Simulation summary

Compound; Space group; System; Functional; Result
Pb₂ZrTiO₆; P4mm; -3% biaxial strain in the (001) plane, other dimensions held; PBEsol; "nearest-neighbor distance averaged over all atoms 2.038 Å; smallest first-neighbour distance of titanium 1.770 Å; longest Ti bond length in the first coordination shell 1.770 Å"
Ta₅C₆; P6₃/mcm; on the lattice of Ta5N6; PBEsol; "nearest-neighbor distance averaged over all atoms 2.144 Å; ⟨d_NN⟩ (C site, 5-fold coordination) 2.156 Å"